Simulation summary

crystal & space group & system & theory & remark & result \\
\hline
Zn$_4$YMg$_8$ & C2/m, monoclinic & neutral magnesium vacancy (V$_\text{Mg}$) (site 2 of 4), periodic cell with 52 atoms & DFT (PBEsol) & - & near-Fermi-level density of states (DOS, window half-width ≈ 0.4 eV) 0.368 states/eV per atom \\
Mo$_2$Ge$_3$ & C2/m, monoclinic & neutral molybdenum self-interstitial (Mo$_\text{i}$), periodic cell with 30 atoms & DFT (PBEsol) & - & near-Fermi-level density of states (DOS, window half-width ≈ 0.4 eV) 0.513 states/eV per atom \\
Al$_6$Co$_2$Rh$_3$Ru & P4/mmm, tetragonal & neutral ruthenium vacancy (V$_\text{Ru}$), periodic cell with 48 atoms & DFT (r2SCAN) & - & near-Fermi-level density of states (DOS, window half-width ≈ 0.4 eV) 0.250 states/eV per atom; degree of spin polarisation around E$_F$ 20.15 %; net spin magnetisation per cell 2.651 μB; largest local magnetic moment (spin contribution) 0.618 μB \\
Pb$_3$Zr$_5$Te & P6$_3$/mcm, hexagonal & neutral lead vacancy (V$_\text{Pb}$), periodic cell with 36 atoms & vdW-DF2 & - & near-Fermi-level density of states (DOS, window half-width ≈ 0.4 eV) 0.662 states/eV per atom \\
AlNbZrC & P6$_3$mc, hexagonal & molybdenum atom occupying a niobium lattice site (Mo$_\text{Nb}$), sublattice concentration 1/8 & r2SCAN+SOC & - & near-Fermi-level density of states (DOS, window half-width ≈ 0.4 eV) 0.353 states/eV per atom \\
Y3Zr2N4 & P-3m1 & neutral Zr vacancy, 36-atom cell & r2SCAN+D3(BJ)-ATM & - & near-Fermi-level density of states (DOS, window half-width ≈ 0.4 eV) 0.414 states/eV per atom \\
CaMn4Al8 & I4/mmm & - & HISS & not the ground state; doubtful & near-Fermi-level density of states (DOS, window half-width ≈ 0.4 eV) 0.297 states/eV per atom \\
PtIrRaO$_6$ & P312, trigonal & - & mBEEF & - & near-Fermi-level density of states (DOS, window half-width ≈ 0.4 eV) 0.329 states/eV per atom; degree of spin polarisation around E$_F$ -13.98 %; largest local magnetic moment (spin contribution) 1.264 μB \\
Heusler AlRu$_2$Nb & - & germanium atom occupying an aluminum lattice site (Ge$_\text{Al}$), sublattice concentration 1/8 & hybrid DFT (HSE06) & - & near-Fermi-level density of states (DOS, window half-width ≈ 0.4 eV) 0.193 states/eV per atom \\
Bi$_2$Ag$_2$Ba & P$\bar{1}$, triclinic & - & DFT (PBEsol) & - & near-Fermi-level density of states (DOS, window half-width ≈ 0.4 eV) 0.330 states/eV per atom \\
Zr5Ga2Sb & Fmmm & - & DFT (r2SCAN) & - & near-Fermi-level density of states (DOS, window half-width ≈ 0.4 eV) 1.055 states/eV per atom \\
AuBa$_8$N$_2$ & P$\bar{1}$, triclinic & - & AM05 & - & near-Fermi-level density of states (DOS, window half-width ≈ 0.4 eV) 0.582 states/eV per atom \\
La4PdNi & P4/mcc & neutral La interstitial, 24-atom cell & DFT (r2SCAN) & - & near-Fermi-level density of states (DOS, window half-width ≈ 0.4 eV) 1.035 states/eV per atom \\
D019 GaFe$_3$ & - & arsenic atom occupying a gallium lattice site (As$_\text{Ga}$), sublattice concentration 1/6 & rMS-RPBEl & - & near-Fermi-level density of states (DOS, window half-width ≈ 0.4 eV) 0.624 states/eV per atom; degree of spin polarisation around E$_F$ -31.51 %; net spin magnetisation per cell 42.39 μB; largest local magnetic moment (spin contribution) 2.419 μB \\
Cu$_6$NiPt$_5$ & Immm, orthorhombic & neutral platinum vacancy (V$_\text{Pt}$) (site 3 of 3), periodic cell with 36 atoms & MS-PBEl & - & near-Fermi-level density of states (DOS, window half-width ≈ 0.4 eV) 1.147 states/eV per atom \\
Ti$_3$WO$_8$ & Immm, orthorhombic & - & DFT (r2SCAN) & - & near-Fermi-level density of states (DOS, window half-width ≈ 0.4 eV) 0.396 states/eV per atom; degree of spin polarisation around E$_F$ 55.20 %; largest local magnetic moment (spin contribution) 0.586 μB \\
Zn$_2$Ru$_2$CaB & P4/mmm, tetragonal & neutral boron vacancy (V$_\text{B}$), periodic cell with 24 atoms & r2SCAN+SOC & - & near-Fermi-level density of states (DOS, window half-width ≈ 0.4 eV) 0.780 states/eV per atom \\
Cu$_3$Y$_2$Si & Fmmm, orthorhombic & neutral silicon vacancy (V$_\text{Si}$), periodic cell with 36 atoms & hybrid DFT (HSE06) & - & near-Fermi-level density of states (DOS, window half-width ≈ 0.4 eV) 0.482 states/eV per atom \\
SnZrS$_2$Te$_2$ & P3m1, trigonal & gallium atom occupying a tin lattice site (Ga$_\text{Sn}$) (next to 6 S), sublattice concentration 1/8 & r2SCAN+rVV10 & - & near-Fermi-level density of states (DOS, window half-width ≈ 0.4 eV) 0.277 states/eV per atom \\
HfCuP$_2$ & P4/nmm, tetragonal & silver atom occupying a copper lattice site (Ag$_\text{Cu}$), sublattice concentration 1/8 & hybrid DFT (HSE06) & - & near-Fermi-level density of states (DOS, window half-width ≈ 0.4 eV) 0.224 states/eV per atom \\
Al$_4$Ga$_2$N$_5$As & Cm, monoclinic & neutral aluminum-on-gallium antisite defect (Al$_\text{Ga}$) (next to 4 N), periodic cell with 24 atoms & hybrid DFT (HSE06) & - & near-Fermi-level density of states (DOS, window half-width ≈ 0.4 eV) 0.019 states/eV per atom \\
AgCa$_2$TeO$_6$ & P1, triclinic & neutral oxygen vacancy (V$_\text{O}$) (site 2 of 6), periodic cell with 30 atoms & DFT (PBEsol) & - & near-Fermi-level density of states (DOS, window half-width ≈ 0.4 eV) 0.150 states/eV per atom \\
Rh$_3$MgB & Pm$\bar{3}$m, cubic & gallium atom occupying a boron lattice site (Ga$_\text{B}$), 25% Ga doping & WC & - & near-Fermi-level density of states (DOS, window half-width ≈ 0.4 eV) 0.802 states/eV per atom \\
CuAuSi & F$\bar{4}$3m, cubic & platinum atom occupying a copper lattice site (Pt$_\text{Cu}$), sublattice concentration 1/8 & hybrid DFT (HSE06) & - & near-Fermi-level density of states (DOS, window half-width ≈ 0.4 eV) 0.318 states/eV per atom \\
Zn$_2$IrMg & I4/mmm, tetragonal & platinum atom occupying an iridium lattice site (Pt$_\text{Ir}$), sublattice concentration 1/9 & hybrid DFT (HSE06) & - & near-Fermi-level density of states (DOS, window half-width ≈ 0.4 eV) 0.278 states/eV per atom \\
YBa$_3$Sb$_2$O$_9$ & P$\bar{3}$m1, trigonal & neutral yttrium-on-barium antisite defect (Y$_\text{Ba}$) (site 1 of 2), periodic cell with 30 atoms & MS-PBEl & doubtful: the cell's symmetry or starting geometry may have kept it from a lower structure & near-Fermi-level density of states (DOS, window half-width ≈ 0.4 eV) 0.070 states/eV per atom \\
InHf$_4$MgN$_2$ & P$\bar{6}$m2, hexagonal & - & r2SCAN+rVV10 & - & near-Fermi-level density of states (DOS, window half-width ≈ 0.4 eV) 0.395 states/eV per atom \\
Cu$_3$SbSe$_4$ & Pmn2$_1$, orthorhombic & neutral antimony vacancy (V$_\text{Sb}$), periodic cell with 32 atoms & PBEsol+D3(BJ) & - & near-Fermi-level density of states (DOS, window half-width ≈ 0.4 eV) 0.619 states/eV per atom \\
V4InAlC2 & P-6m2 & neutral Al-on-V antisite (site 2 of 2), 32-atom cell & r2SCAN+SOC & - & near-Fermi-level density of states (DOS, window half-width ≈ 0.4 eV) 0.558 states/eV per atom \\
Ti4WIn3 & P4/mmm & neutral In vacancy (13-fold site), 32-atom cell & hybrid DFT (HSE06) & - & near-Fermi-level density of states (DOS, window half-width ≈ 0.4 eV) 0.504 states/eV per atom \\
Ir$_3$RuY$_2$Si$_4$ & P$\bar{4}$m2, tetragonal & tin atom occupying a silicon lattice site (Sn$_\text{Si}$) (site 2 of 3), sublattice concentration 1/16 & DFT (LDA) & - & near-Fermi-level density of states (DOS, window half-width ≈ 0.4 eV) 0.501 states/eV per atom \\
RhPbBaGe$_2$ & Fmm2, orthorhombic & - & WC & - & near-Fermi-level density of states (DOS, window half-width ≈ 0.4 eV) 0.431 states/eV per atom \\